Simulation summary

r2SCAN predicts that diffusion of Si-site Te via Si vacancies in 3C-SiC (path: the lowest for long-range travel, charge +1) (remark: a rival form or path lies close; it may have changed its form; not checked against measurements) has a migration energy at -2% biaxial strain in the (001) plane for the most favorable orientation of 5.792 eV and a migration energy at +2% biaxial strain in the (001) plane for the most favorable orientation of 4.962 eV.